With DFT-HSE06, we obtain for a Si atom (bonded to 3 O at 1.67 to 1.71 Å; 2.2 Å from the defect's centre; 0.9 Å into the amorphous SiO2 from the interface) at an O vacancy with added 2 H (charge -2; 1.1 Å into the amorphous HfO2 from the interface) in a stack of amorphous HfO2 on amorphous SiO2 (remark: one small model of the interface) an IAO atomic charge of silicon in the electronic ground state of 1.08 e.